First-principles data

When an AlB2-type ScB$_{2}$(10$\bar{1}$1) slab (4.3 Å film) is calculated with r2SCAN, the average DOS within approximately ±0.2 eV of the Fermi level is 0.567 states/eV per atom.
When tetragonal La$_{2}$AsSb (P4/mmm) is calculated with r²SCAN+D3(BJ)-ATM, the mean atomic volume is 32 Å³ per atom.
We ran r2SCAN on a tetragonal Ba$_{2}$Sr$_{2}$P$_{2}$O(100) slab (I4/mmm) (7.2 Å film) and found that its calculated electronic band gap is 0.0 eV.
We ran r2SCAN on the neutral nitrogen vacancy (site 1 of 4) in monoclinic GaAl$_{7}$N$_{4}$P$_{4}$ (Cm) (48-atom cell) (remark: doubtful: the moment doesn't fit the electron count, so bands are partly filled on this k-mesh) and found that its net μ$_{spin}$ per cell is 1.252 μB and its maximum spin magnetic moment on a single atom is 0.065 μB.
We ran r2SCAN on trigonal In$_{2}$PAs (P3m1) and found that its a-axis length is 4.238 Å and its lattice constant c is 6.966 Å.
When tetragonal Zr$_{4}$PdAu (P4/mmm) is calculated with PBEsol, the average DOS within approximately ±0.4 eV of the Fermi level is 0.662 states/eV per atom.
When monoclinic Mg$_{2}$La$_{2}$N$_{2}$SO (Pm) is calculated with PBEsol (remark: doubtful: the cell and its end members may not have kept one structure), the E$_{mix}$ (ref. MgLaNO and MgLaNS, both Pmc21) is 68.07 meV per atom.
We ran HSE06 on monoclinic Nb$_{2}$TiSnS$_{4}$Se$_{4}$ (C2/m) and found that its calculated electronic band gap is 0.0 eV.
We ran PBEsol on a monoclinic HoH$_{2}$O$_{2}$Cl(010) slab (P2$_{1}$/m) (3.6 Å film) and found that its E$_{surf}$ is 0.3 J m-2.
When Te substituting for P in a sheet of RhPCl2 (1 in 9) is calculated with MS1 (remark: doubtful), the electron affinity χ is 5.3 eV.
We ran OFR2 on vanadium replacing tantalum in tetragonal TiTaW$_{6}$ (P4/mmm) (1 in 4) and found that its average DOS within approximately ±0.4 eV of the Fermi level is 0.615 states/eV per atom.
When cadmium replacing mercury in wurtzite-stannite Ag$_{2}$HgSnSe$_{4}$ (1 in 4) is calculated with r2SCAN, the a-axis length is 8.455 Å, the cell parameter along the b axis is 7.505 Å, the lattice constant c is 7.097 Å, the mean distance between the dopant and its 4 nearest neighbours is 2.675 Å and the per-atom volume change ΔV/V$_{0}$ is -0.148 %.
We ran GAM on monoclinic CaCoGa$_{4}$ (P2$_{1}$/m) and found that its average DOS within approximately ±0.4 eV of the Fermi level is 0.532 states/eV per atom.
We ran BEEF-vdW on neutral antisite titanium on the hafnium sublattice (site 1 of 3) in monoclinic Hf$_{3}$Ti$_{5}$Si$_{8}$ (Pm) (32-atom cell) and found that its average DOS within approximately ±0.4 eV of the Fermi level is 0.397 states/eV per atom.
We ran HSE06 on a hexagonal CaYPd$_{4}$Al$_{2}$(11$\bar{2}$0) slab (P$\bar{6}$m2) (8.6 Å film) and found that its work function Φ is 3.7 eV.
We ran PBEsol on K2ScInO4 (P2/m) and found that its electron band mass is 0.36 mₑ.
We ran HSE06 on a cubic MnRuIrGe(110) slab (F$\bar{4}$3m) (6.3 Å film) and found that its work function Φ is 4.4 eV.
When a tetragonal Ta$_{2}$Mo$_{3}$(110) slab (P4/mmm) (4.5 Å film) is calculated with LDA, the work function Φ is 4.5 eV.
When Na2TaVSe4 (P-6m2) is calculated with PBEsol, the frequency of the lowest Γ-point optical mode (negative values denote imaginary frequencies) is 38.23 1/cm.
When manganese replacing nickel in cubic V$_{6}$IrNi (Pm$\bar{3}$) (1 in 4) is calculated with PBEsol, the energy of substitution is -0.2 eV.
When the (100) surface of MoB (I41/amd) (4.7 Å film) is calculated with r²SCAN+SOC (remark: doubtful: it includes the strain energy of another functional's geometry), the E$_{surf}$ is 3.8 J m-2.
We ran r2SCAN on Ba2Ag4Sn3Ge (Amm2) and found that its bulk modulus K is 57 GPa.
We ran r2SCAN on monoclinic AlGa$_{3}$P$_{2}$Sb$_{2}$ (Pm) and found that its E$_{f}$ is -0.3 eV/atom.
We ran HSE06 on a neutral helium interstitial in tetragonal Ca$_{5}$Ge$_{3}$ (I4/mcm) (32-atom cell) (remark: doubtful: the average over energy may be far from the value at the Fermi level itself, and can even change the other way) and found that its average DOS within approximately ±0.4 eV of the Fermi level is 0.353 states/eV per atom.